Calculated properties

α-Al2O3 [R-3c], N on O's site, in its lowest form at each charge by DD-r2SCAN (remark: not checked against measurements) => relaxation volume in charge state 0 2.4 Å3
wurtzite AlN [P63mc], vacancy of Al, in its lowest form at each charge by DD-r2SCAN (remark: not checked against measurements) => relaxation volume ΔV_rel of the -3 charge state, Fermi energy at the valence band edge 7.0 Å3, relaxation volume (charge state -3, electron reservoir at the CBM) -14.1 Å3, rate of change of the formation energy with equibiaxial tensile strain in (001), charge -3, Fermi level at the top of the valence band -540 meV/%, strain derivative of the defect formation energy under uniaxial tension along [100], charge state -3, Fermi level at the VBM -192 meV/%
anatase TiO2 [I41/amd], interstitial Mn, in the lowest form on its migration path by HSE06 (remark: not checked against measurements) => relaxation volume ΔV_rel of the +3 charge state, Fermi energy at the valence band edge 10.5 Å3, relaxation volume (charge state +3, electron reservoir at the CBM) 9.9 Å3
cubic In2O3, interstitial cobalt atom (Co_i), lowest-energy structure on the migration pathway by HSE06 (remark: a rival form or path lies close; not checked against measurements) => relaxation volume ΔV_rel of the +2 charge state, Fermi energy at the valence band edge 7.7 Å3, relaxation volume (charge state +2, electron reservoir at the CBM) 19.6 Å3
rutile GeO2 [P42/mnm], As on Ge's site next to a vacancy of Ge, in its lowest form at each charge by HSE06 (remark: not checked against measurements) => relaxation volume ΔV_rel of the -3 charge state, Fermi energy at the valence band edge 6.5 Å3, relaxation volume (charge state -3, electron reservoir at the CBM) -18.9 Å3, rate of change of the formation energy with equibiaxial tensile strain in (001), charge -3, Fermi level at the top of the valence band -192 meV/%, strain derivative of the defect formation energy under uniaxial tension along [100], charge state -3, Fermi level at the VBM -53 meV/%
β-NiAl, beryllium atom occupying an aluminum lattice site (BeAl) by RPBE (remark: not checked against measurements) => defect relaxation volume -5.6 Å3, slope of the defect formation energy versus biaxial strain in the (001) plane (tensile positive) 36 meV/%, slope of defect formation energy vs. axial tensile strain, uniaxial stress in the [100] direction 11 meV/%
TiAl3 [I4/mmm], interstitial oxygen atom (O_i), other low-energy O position, 3 Al + 1 Ti coordination, distance to nearest ideal Al site 1.61 Å by r2SCAN (remark: rough, from a coarse k-mesh) => defect relaxation volume 10.0 Å3
Os2Al3 [I4/mmm], aluminum vacancy (VAl), Wyckoff multiplicity 4, site symmetry 4mm by r2SCAN => ΔV_rel, 125-site supercell -6.4 Å3